Calculated properties

Li5Nb5WO18 (P1) (gap: HSE06, wavelength: 546, thickness: 500) was studied in r²SCAN with independent particles and HSE06's gap, at 546 nm, where its refractive index at 546 nm (for photon energies below the direct gap) equals 2.11 and its refractive-index anisotropy Δn at 546 nm (when below the direct energy gap) equals 0.274.